{"compound": "NbWS2Se2", "space_group": "P3m1", "method": "rev-vdW-DF2", "calculated density [g/cm³]": 6.946, "nearest-neighbor distance averaged over all atoms [Å]": 2.500, "length of lattice vector a [Å]": 3.311, "length of lattice vector c [Å]": 25.12, "average distance from the W site to its 6 nearest neighbors [Å]": 2.521}
{"compound": "Pb2ZrSnO6", "space_group": "P4mm", "method": "GGA-PBEsol", "calculated density [g/cm³]": 8.519, "nearest-neighbor distance averaged over all atoms [Å]": 2.135, "length of lattice vector a [Å]": 5.791, "length of lattice vector c [Å]": 4.187, "average distance from the Sn site to its 5 nearest neighbors [Å]": 2.043}
{"compound": "ScLiF4", "space_group": "R-3m", "method": "GGA-PBE", "calculated density [g/cm³]": 3.077, "nearest-neighbor distance averaged over all atoms [Å]": 2.121, "length of lattice vector a [Å]": 3.721, "length of lattice vector c [Å]": 17.27, "average distance from the Li site to its 8 nearest neighbors [Å]": 2.333}
{"compound": "VAl2", "space_group": "P6/mmm", "method": "GGA-PBE", "calculated density [g/cm³]": 3.927, "nearest-neighbor distance averaged over all atoms [Å]": 2.576, "length of lattice vector a [Å]": 4.379, "length of lattice vector c [Å]": 2.672, "average distance from the Al site to its 3 nearest neighbors [Å]": 2.528}
{"compound": "tantala (Ta2O5)", "space_group": "P2_1/m", "method": "PBE+D3(BJ)", "calculated density [g/cm³]": 8.316, "nearest-neighbor distance averaged over all atoms [Å]": 1.859, "length of lattice vector a [Å]": 6.703, "lattice parameter b [Å]": 3.814, "average first-shell bond length around the Ta site [Å]": 1.886, "lab value": "Ta2O5 (phase not stated): density 8.2 g/cm³ (printed as specific gravity)"}
{"compound": "In2B2P3As", "space_group": "Pm", "method": "GGA-PBEsol", "calculated density [g/cm³]": 4.760, "nearest-neighbor distance averaged over all atoms [Å]": 2.144, "length of lattice vector a [Å]": 6.373, "lattice parameter b [Å]": 3.579, "length of lattice vector c [Å]": 6.742, "lattice parameter β (conventional cell) [degrees]": 108.1}
{"compound": "Pd2Na", "space_group": "P63/mmc", "method": "GGA-PBE", "calculated density [g/cm³]": 7.105, "nearest-neighbor distance averaged over all atoms [Å]": 2.830, "length of lattice vector a [Å]": 5.381, "length of lattice vector c [Å]": 17.59, "average distance from the Na site to its 16 nearest neighbors [Å]": 3.190}
{"compound": "PbHg3Se2Te2", "space_group": "R3m", "method": "GGA-PBE", "calculated density [g/cm³]": 9.030, "nearest-neighbor distance averaged over all atoms [Å]": 2.994, "length of lattice vector a [Å]": 4.295, "length of lattice vector c [Å]": 42.20, "average distance from the Hg site to its 6 nearest neighbors [Å]": 3.012}
{"compound": "AuCoSe2", "space_group": "R3m", "method": "GGA-PBE", "calculated density [g/cm³]": 7.958, "nearest-neighbor distance averaged over all atoms [Å]": 2.315, "length of lattice vector a [Å]": 3.942, "length of lattice vector c [Å]": 19.25, "average distance from the Co site to its 4 nearest neighbors [Å]": 2.291}
{"compound": "pyrochlore Sb2Pb2O7", "system": "-1% axial strain in the [110] direction", "method": "GGA-PBE", "calculated density [g/cm³]": 8.030, "nearest-neighbor distance averaged over all atoms [Å]": 2.124, "minimum first-shell coordination distance d_min of Pb [Å]": 2.283, "distance from Pb to its farthest first-shell neighbor [Å]": 2.413, "avg. transverse strain εT [%]": 0.252}
{"compound": "rhombohedral silver tantalate", "space_group": "R3c", "method": "GGA-PBE", "calculated density [g/cm³]": 8.982, "nearest-neighbor distance averaged over all atoms [Å]": 2.090, "length of lattice vector a [Å]": 5.567, "length of lattice vector c [Å]": 13.92, "average distance from the Ag site to its 6 nearest neighbors [Å]": 2.647, "lab value": "a = 5.528, c = 13.716 Å (trigonal); AgTaO3 (perovskite type): density 9.244 g/cm³ (X-ray cell volume)"}
{"compound": "Na3NbS4", "space_group": "P-43m", "method": "GGA-PBEsol", "calculated density [g/cm³]": 1.494, "nearest-neighbor distance averaged over all atoms [Å]": 2.479, "length of lattice vector a [Å]": 6.857, "average distance from the Nb site to its 4 nearest neighbors [Å]": 2.276}
{"compound": "CuInSn2O6", "space_group": "R3", "method": "GGA-PBE", "calculated density [g/cm³]": 6.558, "nearest-neighbor distance averaged over all atoms [Å]": 2.065, "length of lattice vector a [Å]": 5.472, "length of lattice vector c [Å]": 14.99, "average distance from the In site to its 6 nearest neighbors [Å]": 2.246}
{"compound": "diruthenium phosphide (Ru2P)", "space_group": "Fm-3m", "method": "GGA-PBE", "calculated density [g/cm³]": 9.060, "nearest-neighbor distance averaged over all atoms [Å]": 2.403, "length of lattice vector a [Å]": 5.550, "average distance from the Ru site to its 4 nearest neighbors [Å]": 2.403, "lab value": "Ru2P (Pnma): density 9.855 g/cm³ (x-ray)"}
{"compound": "ZrHg3", "space_group": "Pm-3m", "method": "r²SCAN", "calculated density [g/cm³]": 13.34, "nearest-neighbor distance averaged over all atoms [Å]": 3.124, "length of lattice vector a [Å]": 4.418, "average distance from the Zr site to its 12 nearest neighbors [Å]": 3.124, "lab value": "a = 4.365 Å (ordered Cu3Au type)"}
{"compound": "Sc2InGa3N6", "space_group": "P31m", "method": "GGA-PBEsol", "calculated density [g/cm³]": 5.302, "nearest-neighbor distance averaged over all atoms [Å]": 1.986, "length of lattice vector a [Å]": 5.767, "length of lattice vector c [Å]": 5.414, "average distance from the Sc site to its 4 nearest neighbors [Å]": 2.062}
{"compound": "KLiS2", "space_group": "P3m1", "method": "GGA-PBEsol", "calculated density [g/cm³]": 1.943, "nearest-neighbor distance averaged over all atoms [Å]": 2.550, "length of lattice vector a [Å]": 4.578, "length of lattice vector c [Å]": 10.37, "average distance from the K site to its 6 nearest neighbors [Å]": 3.026}
{"compound": "In2Al2SbAs3", "space_group": "R3m", "method": "LDA", "calculated density [g/cm³]": 4.966, "nearest-neighbor distance averaged over all atoms [Å]": 2.526, "length of lattice vector a [Å]": 4.201, "length of lattice vector c [Å]": 41.37, "average distance from the Sb site to its 4 nearest neighbors [Å]": 2.716}
{"compound": "NbN", "space_group": "Fm-3m", "method": "GGA-PBE", "calculated density [g/cm³]": 8.280, "nearest-neighbor distance averaged over all atoms [Å]": 2.205, "length of lattice vector a [Å]": 4.410, "average distance from the Nb site to its 6 nearest neighbors [Å]": 2.205, "lab value": "density 8.4 g/cm³ (NaCl type), a = 4.388 Å (fcc)"}
{"compound": "Na2VO3", "space_group": "Cmc2_1", "method": "r²SCAN", "calculated density [g/cm³]": 2.930, "nearest-neighbor distance averaged over all atoms [Å]": 1.949, "length of lattice vector a [Å]": 10.96, "lattice parameter b [Å]": 6.295, "length of lattice vector c [Å]": 4.763, "average distance from the V site to its 4 nearest neighbors [Å]": 1.808}
{"compound": "BAl2N3", "space_group": "Immm", "method": "GGA-PBEsol", "calculated density [g/cm³]": 4.003, "nearest-neighbor distance averaged over all atoms [Å]": 1.865, "length of lattice vector a [Å]": 2.708, "lattice parameter b [Å]": 4.003, "length of lattice vector c [Å]": 8.174, "average distance from the B site to its 6 nearest neighbors [Å]": 1.887}
{"compound": "InAlN2", "space_group": "Pmc2_1", "method": "GGA-PBEsol", "calculated density [g/cm³]": 5.543, "nearest-neighbor distance averaged over all atoms [Å]": 1.957, "length of lattice vector a [Å]": 3.293, "lattice parameter b [Å]": 5.754, "length of lattice vector c [Å]": 5.371, "average distance from the N site to its 4 nearest neighbors [Å]": 2.028}
{"compound": "Mg2HgZnS4", "space_group": "Cm", "method": "GGA-PBEsol", "calculated density [g/cm³]": 4.457, "nearest-neighbor distance averaged over all atoms [Å]": 2.390, "length of lattice vector a [Å]": 25.33, "lattice parameter b [Å]": 3.765, "length of lattice vector c [Å]": 6.926, "lattice parameter β (conventional cell) [degrees]": 92.17}
{"compound": "Cr2CN", "space_group": "R-3m", "system": "(0001)-layered antiferromagnetic order", "method": "GGA-PBEsol", "calculated density [g/cm³]": 6.398, "nearest-neighbor distance averaged over all atoms [Å]": 2.024}
{"compound": "stannite Cu2CdSnTe4", "method": "GGA-PBE", "calculated density [g/cm³]": 5.779, "nearest-neighbor distance averaged over all atoms [Å]": 2.670, "length of lattice vector a [Å]": 6.321, "length of lattice vector c [Å]": 12.49, "average distance from the Te site to its 4 nearest neighbors [Å]": 2.732, "lab value": "density 6.1318 g/cm³ (tetragonal, calculated from lattice parameters, X-ray diffraction), a = 6.198, c = 12.256 Å (stannite, 300 K)"}
{"compound": "CoNi2O3", "space_group": "P-3m1", "method": "GGA-PBE", "calculated density [g/cm³]": 6.561, "nearest-neighbor distance averaged over all atoms [Å]": 2.112, "length of lattice vector a [Å]": 2.974, "length of lattice vector c [Å]": 7.413, "average distance from the Co site to its 6 nearest neighbors [Å]": 2.130}
{"compound": "Cd3ZnTe4", "space_group": "P3m1", "method": "GGA-PBE", "calculated density [g/cm³]": 5.481, "nearest-neighbor distance averaged over all atoms [Å]": 2.795, "length of lattice vector a [Å]": 4.593, "length of lattice vector c [Å]": 15.14, "average distance from the Te site to its 4 nearest neighbors [Å]": 2.823}
{"compound": "In2ScAlO6", "space_group": "P4/mmm", "method": "GGA-PBE", "calculated density [g/cm³]": 5.555, "nearest-neighbor distance averaged over all atoms [Å]": 2.052, "length of lattice vector a [Å]": 3.924, "length of lattice vector c [Å]": 7.716, "average distance from the In site to its 12 nearest neighbors [Å]": 2.761}
{"compound": "Sn2ZrTiO6", "space_group": "R3m", "method": "GGA-PBEsol", "calculated density [g/cm³]": 5.889, "nearest-neighbor distance averaged over all atoms [Å]": 1.999, "length of lattice vector a [Å]": 5.709, "length of lattice vector c [Å]": 14.16, "shortest Sn nearest-neighbor distance [Å]": 2.229}
{"compound": "LaNi3B4O12", "space_group": "R32", "method": "GGA-PBEsol", "calculated density [g/cm³]": 4.784, "nearest-neighbor distance averaged over all atoms [Å]": 1.506, "length of lattice vector a [Å]": 9.422, "length of lattice vector c [Å]": 7.452, "average distance from the Ni site to its 6 nearest neighbors [Å]": 1.946}
{"compound": "MgSe2", "space_group": "I4/mmm", "method": "PBE+D3(BJ)", "calculated density [g/cm³]": 4.830, "nearest-neighbor distance averaged over all atoms [Å]": 2.639, "length of lattice vector a [Å]": 3.617, "length of lattice vector c [Å]": 9.578, "average distance from the Mg site to its 8 nearest neighbors [Å]": 2.854}
{"compound": "Pt2GeSi", "space_group": "Pmc2_1", "method": "GGA-PBEsol", "calculated density [g/cm³]": 13.07, "nearest-neighbor distance averaged over all atoms [Å]": 2.440, "length of lattice vector a [Å]": 3.662, "lattice parameter b [Å]": 6.015, "length of lattice vector c [Å]": 5.663, "average distance from the Pt site to its 10 nearest neighbors [Å]": 2.704}